1. ordered SnSe0.4Te0.6 [R-3m, #166], uniaxially strained by +1.2% along [0001]: DFT-r2SCAN mean transverse strain ε_trans -0.387 %
2. Ge3Hf3N8 [P-6, #174]: GLLB-SC average electron effective mass 0.35 m_e
3. Al2Se4Zn [Ama2, #40]: DFT-PBE relative energy E_rel (reference: I-4 ordering) 19.34 meV/atom
4. ordered In0.75Ga0.25Te [I422, #97], (001) plane strained biaxially by +4.5%, remaining dimensions unchanged: PET-MAD-S 1.6 (machine-learned potential) strain energy per atom 17.73 meV/atom, average in-plane normal stress (+ tensile, − compressive) 1.791 GPa
5. N2TiW [P3m1, #156]: DFT-PBEsol V/N 11.6 Å³/atom
6. ordered Sc0.75In0.25N [R-3m, #166]: DFT (LDA) computed electronic band gap 0.58 eV
7. C3Ge3Hf2Si4 [P3m1, #156]: DFT-PBE (remark: doubtful: it includes the strain energy of another functional's geometry) formation energy from the elements 0.06 eV/atom
8. KRe2S6 [Fd-3m, #227], pressure: 8 GPa: LAK N(E) within ~0.4 eV of EF 0.740 states/eV per atom
9. WSe3 [P-421m]: PBE+D3(BJ) formation energy from the elements 0.29 eV/atom
10. CuPt-ordered Ga0.5Al0.5As: GW (G₀W₀@PBE) computed electronic band gap 1.73 eV
11. B2 CoAl [Pm-3m], at 3 GPa: DFT-r2SCAN V/N 11.1 Å³/atom
12. CaGe4LaPd4 [C2/m, #12]: DFT-PBEsol V/N 18.8 Å³/atom
13. FeAsI [Pmn21]: DFT-PBEsol (remark: doubtful: the gap is so narrow that the bands may be inverted) directionally averaged hole effective mass (harmonic mean) 0.673 m_e
14. O6SnSr2Zr [Pmm2, #25]: DFT-PBEsol formation energy from the elements -2.85 eV/atom
15. AlI2Pd4Ti [Imm2, #44], (001) in-plane biaxial strain of +2.4%: PBE+D3(BJ) N(E) within ~0.2 eV of EF 0.643 states/eV per atom, strain energy per atom 5.215 meV/atom, average in-plane normal stress (+ tensile, − compressive) 1.824 GPa
16. ordered Mg0.2Zn0.8O [I-4m2, #119]: AM05 (remark: doubtful: it includes the strain energy of another functional's geometry) formation energy from the elements -1.60 eV/atom